Crystal, Space group, System, Functional, D(E) averaged from about 0.2 eV below to about 0.2 eV above EF [states/eV per atom], Strain energy [meV per atom], Uniaxial stress (tension positive) [GPa]
AuBiAsBr, "R3m, #160", -1.6% uniaxial strain parallel to [11̄00], PBE+D3(BJ), 0.137, 0.887, -0.518